Computed values

## Cd3Hg2Te5 (space group R3m)
r²SCAN+rVV10 results
calculated Eg^dir: 0.274 eV

## Al₃Fe₂Ga (space group C2), (001)-plane biaxial strain: -1%
LAK results
calculated Eg^dir: 0.745 eV

## Cu2ScGaS4 (space group I-4)
HSE06 hybrid DFT results
calculated Eg^dir: 2.832 eV

## BiCdCl₆Tl (space group P312)
HSE06 hybrid DFT results
calculated Eg^dir: 4.554 eV

## LaRb₂S₄Sc (space group P-3m1), in the unit cell of Rb₂YScS₄
r2SCAN meta-GGA results
calculated Eg^dir: 2.639 eV

## GaGeK (space group P6₃/mmc), in the unit cell of KGaSi
BEEF-vdW results
calculated Eg^dir: 0.218 eV

## Ga₂N₅Sc₃ (space group R-3m), in the unit cell of Sc₃In₂N₅
r²SCAN0 results
calculated Eg^dir: 3.817 eV

## O₁₀Sr₄Ti₃ (space group I4/mmm), (001)-plane biaxial strain: -0.5%
TM results
calculated Eg^dir: 2.314 eV

## AuClRb₂ (space group Cmcm), [010] axis strained uniaxially by -1.2%
HSE06 hybrid DFT results
calculated Eg^dir: 0.776 eV
total energy per atom referenced to zero strain: 0.377 meV/atom
uniaxial stress (+ tensile, − compressive): -0.272 GPa

## H4NF (space group P63mc), at 9 GPa
HSE06 hybrid DFT results
calculated Eg^dir: 8.254 eV

## Li2BaHfO4 (space group I-42m), on the lattice of Li2BaTiO4
MGGAC results
calculated Eg^dir: 5.157 eV

## As₂RbTa (space group I-42d)
HSEsol results
calculated Eg^dir: 0.854 eV

## Ag₃Cs₃Sb₂ (space group R-3m)
DFT (PBEsol) results
calculated Eg^dir: 1.374 eV

## Ba2SeH2 (space group P-3m1), on the lattice of Sr2SeH2
HSE06 hybrid DFT results
calculated Eg^dir: 2.813 eV

## AsCa₂MgP (space group Cmc2₁)
r2SCAN meta-GGA results
calculated Eg^dir: 1.896 eV

## LaNSSr (space group R3m)
r²SCANh results
calculated Eg^dir: 2.615 eV